We ran r²SCAN on an O vacancy holding one H (charge 0; as H on metal; the missing O was bonded to 3 Ga; nearest metals Ga at 1.8 Å, Ga at 2.1 Å, Ga at 2.1 Å, In at 3.2 Å and Ga at 3.4 Å) in amorphous In-Ga-O with In:Ga = 1:5 (remark: not checked against measurements; a learned potential made the glass; it may ionize in a larger cell; this form is never the stable one in HSE06) and found that its standard deviation of the complete electron paramagnetic resonance line shape from hyperfine coupling to indium, gallium and hydrogen nuclei is 80.5 mT, its residual In, Ga and H hyperfine-induced ESR width without the dominant nucleus (SD of the full spectrum about its centre) is 25.4 mT and its unpaired-spin participation ratio relative to the cell size (about 180 atoms) is 0.046.